First-principles data

Compound  System  Theory  Remark  Segregation energy relative to a substitutional site in bulk NiAl (negative = favorable segregation) [eV]
Mo_Ni at the Σ3 (111)[1-10] STGB in CsCl-type NiAl  solute swapped for a Ni atom 2.6 Å from the plane of the boundary, one per 0.57 nm² of boundary area  r²SCAN  not checked against measurements  -0.27